Calculated properties

* vacant O site in amorphous InGaZnO₄ (270 K/ps quench), 168-atom sample no. 2: DD-PBE0 + transition-state theory with r²SCAN prefactors (remark: a learned potential made the glass; not checked against measurements; corrected for the glass's own relaxation) activation energy of the defect's diffusivity (charge +2, 100 to 400 °C) 1.75 eV, log10 of the diffusivity's Arrhenius prefactor in cm²/s (charge +2, 100 to 400 °C) 1.7